Calculated properties

rock-salt MgO with 3 Be for Mg in 16 formula units, one quasi-random cell, stress-free by PBEsol (remark: not checked against measurements) -> energy relative to 0.812 rock-salt MgO + 0.188 wurtzite BeO 248.1 meV per formula unit